Within HSE06, Zn substituting for Na in NaBGeO4 (I-4) (1 in 8) (remark: doubtful: it includes the strain energy of another functional's geometry) is found to have a substitution energy of 4.26 eV.
Within MACE-MPA-0 (machine-learned potential), zinc replacing cobalt (Zn(Co)) in Co8PdS8 (I4/mmm) (1 in 16) is found to have a substitution energy of 0.91 eV.
Within HSE06, a (101)-oriented surface of SrRuPF (P4/nmm) (14.5 Å film) (remark: doubtful) is found to have a work function of 3.90 eV.
Ca2CdO3 (Immm) was studied in HISS, where its calculated band gap equals 4.44 eV.